## a-InGaZnO (In:Ga:Zn = 1:3:2) with one O atom replaced by F, at an O site originally bonded to Ga at 1.82 Å, Ga at 1.88 Å, Zn at 1.94 Å
HSE06 (relaxed in HSE06) results
remark: a learned potential made the glass; not checked against measurements; one site in one model
ΔE for filling V_O with ½F₂ (q = 0 → +1, EF = E_CBM, negative if favorable): -3.81 eV
ΔE for filling V_O with ½F₂ (q = +2 → +1, EF = E_CBM, negative if favorable): -5.22 eV

## a-InGaZnO (In:Ga:Zn = 1:4:1) with one O atom replaced by Cl, at an O site originally bonded to Zn at 1.96 Å, Zn at 1.98 Å, Ga at 2.02 Å, In at 2.17 Å
HSE06 (relaxed in HSE06) results
remark: a learned potential made the glass; not checked against measurements; one site in one model
ΔE for filling V_O with ½Cl₂ (q = 0 → +1, EF = E_CBM, negative if favorable): -1.32 eV
ΔE for filling V_O with ½Cl₂ (q = +2 → +1, EF = E_CBM, negative if favorable): -1.73 eV

## O-site F dopant in a-InGaZnO₄, at an O site originally bonded to Ga at 1.83 Å, In at 2.11 Å, In at 2.18 Å, In at 2.27 Å
DD-PBE0 results
remark: a learned potential made the glass; not checked against measurements; one site in one model
ΔE for filling V_O with ½F₂ (q = 0 → +1, EF = E_CBM, negative if favorable): -4.02 eV
ΔE for filling V_O with ½F₂ (q = +2 → +1, EF = E_CBM, negative if favorable): -5.42 eV

## fluorine substituting for oxygen in amorphous indium zinc oxide with In:Zn = 2:1, at an O site originally bonded to Zn at 1.96 Å, Zn at 2.04 Å, In at 2.13 Å, In at 2.20 Å
DD-PBE0 results
remark: a learned potential made the glass; not checked against measurements; one site in one model
ΔE for filling V_O with ½F₂ (q = 0 → +1, EF = E_CBM, negative if favorable): -4.28 eV
ΔE for filling V_O with ½F₂ (q = +2 → +1, EF = E_CBM, negative if favorable): -4.21 eV

## fluorine substituting for oxygen in amorphous gallium zinc oxide with Ga:Zn = 1:1, at an O site originally bonded to Ga at 1.80 Å, Zn at 1.85 Å, Zn at 1.96 Å
HSE06 results
remark: a learned potential made the glass; not checked against measurements; one site in one model; includes a lasting rearrangement of the glass
ΔE for filling V_O with ½F₂ (q = 0 → +1, EF = E_CBM, negative if favorable): -3.27 eV
ΔE for filling V_O with ½F₂ (q = +2 → +1, EF = E_CBM, negative if favorable): -4.89 eV

## a-InGaZnO (In:Ga:Zn = 5:1:6) with one O atom replaced by F, at an O site originally bonded to In at 2.14 Å, In at 2.20 Å, In at 2.21 Å
HISS results
remark: a learned potential made the glass; not checked against measurements; one site in one model
ΔE for filling V_O with ½F₂ (q = 0 → +1, EF = E_CBM, negative if favorable): -4.25 eV
ΔE for filling V_O with ½F₂ (q = +2 → +1, EF = E_CBM, negative if favorable): -4.46 eV

## fluorine substituting for oxygen in amorphous gallium zinc oxide with Ga:Zn = 1:5, at an O site originally bonded to Ga at 1.82 Å, Zn at 1.94 Å, Zn at 2.07 Å, Zn at 2.11 Å
HSE06 (relaxed in HSE06) results
remark: a learned potential made the glass; not checked against measurements; one site in one model
ΔE for filling V_O with ½F₂ (q = 0 → +1, EF = E_CBM, negative if favorable): -3.79 eV
ΔE for filling V_O with ½F₂ (q = +2 → +1, EF = E_CBM, negative if favorable): -4.68 eV

## a-InGaZnO (In:Ga:Zn = 5:1:3) with one O atom replaced by F, at an O site originally bonded to Zn at 1.90 Å, Zn at 2.10 Å, In at 2.11 Å, In at 2.15 Å
DD-PBE0 results
remark: a learned potential made the glass; not checked against measurements; one site in one model
ΔE for filling V_O with ½F₂ (q = 0 → +1, EF = E_CBM, negative if favorable): -4.07 eV
ΔE for filling V_O with ½F₂ (q = +2 → +1, EF = E_CBM, negative if favorable): -4.79 eV

## a-InGaZnO (In:Ga:Zn = 10:1:1) with one O atom replaced by F, mean over sites
HSE06 (relaxed in HSE06) results
remark: a learned potential made the glass; not checked against measurements; the sites that gave a value needn't be typical
ΔE for filling V_O with ½F₂ (q = 0 → +1, EF = E_CBM, negative if favorable): -4.60 eV

## a-InGaZnO (In:Ga:Zn = 4:2:3) with one O atom replaced by Cl, at an O site originally bonded to Zn at 2.08 Å, In at 2.11 Å, In at 2.18 Å, In at 2.21 Å
HSE06 results
remark: a learned potential made the glass; not checked against measurements; one site in one model
ΔE for filling V_O with ½Cl₂ (q = 0 → +1, EF = E_CBM, negative if favorable): -1.30 eV
ΔE for filling V_O with ½Cl₂ (q = +2 → +1, EF = E_CBM, negative if favorable): -1.15 eV

## nitrogen substituting for oxygen in amorphous indium gallium oxide with In:Ga = 3:1, at an O site originally bonded to Ga at 1.91 Å, In at 2.20 Å, In at 2.21 Å, In at 2.33 Å
HISS results
remark: a learned potential made the glass; not checked against measurements, and a related check on crystals missed; one site in one model
ΔE for filling V_O with ½N₂ (q = 0 → -1, EF = E_CBM, negative if favorable): -1.20 eV
ΔE for filling V_O with ½N₂ (q = +2 → -1, EF = E_CBM, negative if favorable): -0.70 eV

## F on O's site in amorphous In-Zn oxide (In:Zn = 1:3), at an O site originally bonded to In at 2.08 Å, In at 2.11 Å, Zn at 2.15 Å, In at 2.35 Å
HISS results
remark: a learned potential made the glass; not checked against measurements; one site in one model
ΔE for filling V_O with ½F₂ (q = 0 → +1, EF = E_CBM, negative if favorable): -4.14 eV
ΔE for filling V_O with ½F₂ (q = +2 → +1, EF = E_CBM, negative if favorable): -4.24 eV

## chlorine substituting for oxygen in amorphous indium gallium oxide with In:Ga = 1:1, at an O site originally bonded to Ga at 1.84 Å, Ga at 1.84 Å, In at 2.18 Å
HSE06 results
remark: a learned potential made the glass; not checked against measurements; one site in one model
ΔE for filling V_O with ½Cl₂ (q = 0 → +1, EF = E_CBM, negative if favorable): -1.78 eV
ΔE for filling V_O with ½Cl₂ (q = +2 → +1, EF = E_CBM, negative if favorable): -1.50 eV

## a-InGaZnO (In:Ga:Zn = 2:1:2) with one O atom replaced by N, at an O site originally bonded to Ga at 1.90 Å, Zn at 2.05 Å, Zn at 2.05 Å, Zn at 2.05 Å
HISS results
remark: a learned potential made the glass; not checked against measurements, and a related check on crystals missed; one site in one model
ΔE for filling V_O with ½N₂ (q = 0 → -1, EF = E_CBM, negative if favorable): -0.62 eV
ΔE for filling V_O with ½N₂ (q = +2 → -1, EF = E_CBM, negative if favorable): -0.28 eV

## chlorine substituting for oxygen in amorphous gallium zinc oxide with Ga:Zn = 5:1, at an O site originally bonded to Ga at 1.87 Å, Ga at 1.93 Å, Ga at 1.95 Å
HSE06 results
remark: a learned potential made the glass; not checked against measurements; one site in one model; includes a lasting rearrangement of the glass
ΔE for filling V_O with ½Cl₂ (q = 0 → +1, EF = E_CBM, negative if favorable): -0.85 eV
ΔE for filling V_O with ½Cl₂ (q = +2 → +1, EF = E_CBM, negative if favorable): -1.63 eV

## a-InGaZnO (In:Ga:Zn = 2:1:1) with one O atom replaced by Cl, at an O site originally bonded to In at 2.10 Å, In at 2.17 Å, In at 2.19 Å, In at 2.38 Å
HSE06 (relaxed in HSE06) results
remark: a learned potential made the glass; not checked against measurements; one site in one model
ΔE for filling V_O with ½Cl₂ (q = 0 → +1, EF = E_CBM, negative if favorable): -1.67 eV
ΔE for filling V_O with ½Cl₂ (q = +2 → +1, EF = E_CBM, negative if favorable): -2.44 eV

## N on O's site in amorphous In-Ga-Zn oxide (In:Ga:Zn = 3:1:1), at an O site originally bonded to Zn at 2.00 Å, Zn at 2.06 Å, In at 2.12 Å, In at 2.21 Å
DD-PBE0 results
remark: a learned potential made the glass; not checked against measurements, and a related check on crystals missed; one site in one model
ΔE for filling V_O with ½N₂ (q = 0 → -1, EF = E_CBM, negative if favorable): -0.01 eV
ΔE for filling V_O with ½N₂ (q = +2 → -1, EF = E_CBM, negative if favorable): -0.25 eV

## N on O's site in amorphous In-Ga-Zn oxide (In:Ga:Zn = 1:2:1), at an O site originally bonded to Zn at 1.99 Å, In at 2.16 Å, Ga at 2.18 Å, In at 2.23 Å
DD-PBE0 results
remark: a learned potential made the glass; not checked against measurements, and a related check on crystals missed; one site in one model
ΔE for filling V_O with ½N₂ (q = 0 → -1, EF = E_CBM, negative if favorable): -0.09 eV
ΔE for filling V_O with ½N₂ (q = +2 → -1, EF = E_CBM, negative if favorable): -1.74 eV

## fluorine substituting for oxygen in amorphous indium zinc oxide with In:Zn = 1:2, at an O site originally bonded to Zn at 1.88 Å, In at 2.03 Å, In at 2.05 Å
DD-PBE0 results
remark: a learned potential made the glass; not checked against measurements; one site in one model
ΔE for filling V_O with ½F₂ (q = 0 → +1, EF = E_CBM, negative if favorable): -3.40 eV
ΔE for filling V_O with ½F₂ (q = +2 → +1, EF = E_CBM, negative if favorable): -5.06 eV

## a-InGaZnO (In:Ga:Zn = 2:3:1) with one O atom replaced by F, at an O site originally bonded to Ga at 1.88 Å, Ga at 2.02 Å, Zn at 2.12 Å, In at 2.22 Å
DD-PBE0 results
remark: a learned potential made the glass; not checked against measurements; one site in one model
ΔE for filling V_O with ½F₂ (q = 0 → +1, EF = E_CBM, negative if favorable): -4.26 eV
ΔE for filling V_O with ½F₂ (q = +2 → +1, EF = E_CBM, negative if favorable): -4.61 eV

## fluorine substituting for oxygen in amorphous indium zinc oxide with In:Zn = 1:1, at an O site originally bonded to Zn at 1.96 Å, In at 2.02 Å, In at 2.14 Å
HSE06 results
remark: a learned potential made the glass; not checked against measurements; one site in one model
ΔE for filling V_O with ½F₂ (q = 0 → +1, EF = E_CBM, negative if favorable): -4.50 eV
ΔE for filling V_O with ½F₂ (q = +2 → +1, EF = E_CBM, negative if favorable): -4.27 eV

## fluorine substituting for oxygen in amorphous indium zinc oxide with In:Zn = 5:1, at an O site originally bonded to Zn at 1.86 Å, Zn at 1.98 Å, In at 2.04 Å
HISS results
remark: a learned potential made the glass; not checked against measurements; one site in one model
ΔE for filling V_O with ½F₂ (q = 0 → +1, EF = E_CBM, negative if favorable): -3.76 eV
ΔE for filling V_O with ½F₂ (q = +2 → +1, EF = E_CBM, negative if favorable): -4.97 eV

## N on O's site in amorphous In-Ga oxide (In:Ga = 1:2), at an O site originally bonded to Ga at 1.78 Å, In at 2.05 Å, In at 2.12 Å
HSE06 (relaxed in HSE06) results
remark: a learned potential made the glass; not checked against measurements, and a related check on crystals missed; one site in one model
ΔE for filling V_O with ½N₂ (q = 0 → -1, EF = E_CBM, negative if favorable): 0.94 eV
ΔE for filling V_O with ½N₂ (q = +2 → -1, EF = E_CBM, negative if favorable): -0.72 eV

## F on O's site in amorphous In-Ga-Zn oxide (In:Ga:Zn = 4:1:1), at an O site originally bonded to In at 2.05 Å, In at 2.18 Å, In at 2.26 Å, In at 2.46 Å
HSE06 (relaxed in HSE06) results
remark: a learned potential made the glass; not checked against measurements; one site in one model
ΔE for filling V_O with ½F₂ (q = 0 → +1, EF = E_CBM, negative if favorable): -4.84 eV
ΔE for filling V_O with ½F₂ (q = +2 → +1, EF = E_CBM, negative if favorable): -3.96 eV

## O-site Cl dopant in a-Ga₂O₃, mean over sites
HISS results
remark: a learned potential made the glass; not checked against measurements
ΔE for filling V_O with ½Cl₂ (q = 0 → +1, EF = E_CBM, negative if favorable): -0.17 eV
ΔE for filling V_O with ½Cl₂ (q = +2 → +1, EF = E_CBM, negative if favorable): -2.81 eV

## a-InGaZnO (In:Ga:Zn = 1:3:6) with one O atom replaced by F, at an O site originally bonded to Zn at 1.93 Å, Zn at 1.98 Å, Zn at 2.00 Å, Zn at 2.11 Å
HSE06 (relaxed in HSE06) results
remark: a learned potential made the glass; not checked against measurements; one site in one model
ΔE for filling V_O with ½F₂ (q = 0 → +1, EF = E_CBM, negative if favorable): -4.18 eV
ΔE for filling V_O with ½F₂ (q = +2 → +1, EF = E_CBM, negative if favorable): -5.38 eV

## chlorine substituting for oxygen in amorphous gallium zinc oxide with Ga:Zn = 2:1, at an O site originally bonded to Ga at 1.85 Å, Ga at 2.03 Å, Zn at 2.12 Å, Zn at 2.15 Å
HSE06 results
remark: a learned potential made the glass; not checked against measurements; one site in one model
ΔE for filling V_O with ½Cl₂ (q = 0 → +1, EF = E_CBM, negative if favorable): -1.71 eV
ΔE for filling V_O with ½Cl₂ (q = +2 → +1, EF = E_CBM, negative if favorable): -2.40 eV

## fluorine substituting for oxygen in amorphous indium gallium oxide with In:Ga = 2:1, at an O site originally bonded to Ga at 1.92 Å, Ga at 1.94 Å, In at 2.06 Å
r2SCAN results
remark: a learned potential made the glass; not checked against measurements; one site in one model; includes a lasting rearrangement of the glass
ΔE for filling V_O with ½F₂ (q = 0 → +1, EF = E_CBM, negative if favorable): -4.97 eV
ΔE for filling V_O with ½F₂ (q = +2 → +1, EF = E_CBM, negative if favorable): -3.51 eV

## a-InGaZnO (In:Ga:Zn = 3:1:2) with one O atom replaced by F, at an O site originally bonded to Ga at 1.95 Å, In at 2.08 Å, In at 2.19 Å, In at 2.27 Å
HISS results
remark: a learned potential made the glass; not checked against measurements; one site in one model
ΔE for filling V_O with ½F₂ (q = 0 → +1, EF = E_CBM, negative if favorable): -3.29 eV
ΔE for filling V_O with ½F₂ (q = +2 → +1, EF = E_CBM, negative if favorable): -5.44 eV

## F on O's site in amorphous In-Ga-Zn oxide (In:Ga:Zn = 1:1:2), mean over sites
r2SCAN results
remark: a learned potential made the glass; not checked against measurements
ΔE for filling V_O with ½F₂ (q = 0 → +1, EF = E_CBM, negative if favorable): -4.42 eV
ΔE for filling V_O with ½F₂ (q = +2 → +1, EF = E_CBM, negative if favorable): -4.48 eV

## a-InGaZnO (In:Ga:Zn = 1:1:4) with one O atom replaced by F, at an O site originally bonded to Ga at 1.85 Å, Ga at 1.85 Å, Zn at 1.92 Å
HISS results
remark: a learned potential made the glass; not checked against measurements; one site in one model
ΔE for filling V_O with ½F₂ (q = 0 → +1, EF = E_CBM, negative if favorable): -4.68 eV
ΔE for filling V_O with ½F₂ (q = +2 → +1, EF = E_CBM, negative if favorable): -5.55 eV